formula & system & method & remark & change in energy once the other metal atoms can change sites [eV] \\
\hline
FeF3(01-12) surface at its five-coordinated site & vacancy left by removing a top Fe atom (originally bonded to 5 F) and 3 F, surface area of 1.33 nm² per cell & ωB97M-V//r²SCAN+rVV10 & not checked against measurements & -0.69 \\